Calculated properties

PET-OMat-S (machine-learned potential) gives MgPb2SnTe4 (P2/m) a mean atomic volume of 32.6 A^3/atom.
SevenNet-0 (machine-learned potential) gives IrAg3 (Pm-3m) a mean atomic volume of 17.0 A^3/atom.
GAM predicts that NbPd2 (Immm) has a mean atomic volume of 16.2 A^3/atom.
r2SCAN meta-GGA gives GaB4As3PSb (P1) (-2.4% uniaxial strain along [100]) a mean atomic volume of 15.4 A^3/atom.
r2SCAN meta-GGA predicts that IrPtGe (F-43m) has a mean atomic volume of 16.0 A^3/atom.
GGA-PBEsol predicts that Mn2Al2Ge (P-3m1) has a mean atomic volume of 14.4 A^3/atom.
HSE06 hybrid DFT gives V2Ni5Pd (I4/mmm) a mean atomic volume of 11.8 A^3/atom.
rMS-RPBEl predicts that Y2Cu2GeSn (P3m1) has a mean atomic volume of 20.2 A^3/atom.
PET-OMat-S (machine-learned potential) gives B7NAs6 (R3) a mean atomic volume of 12.6 A^3/atom.
MACE-MPA-0 (machine-learned potential) gives Na2ScO6I (R-3) a mean atomic volume of 12.2 A^3/atom.
optB86b-vdW gives MgTi2Rh (P4mm) (under 6 GPa pressure) a mean atomic volume of 15.6 A^3/atom.
PET-MAD-S 1.6 (machine-learned potential) gives Rh2PtCu2Al3 (Cmm2) a mean atomic volume of 13.5 A^3/atom.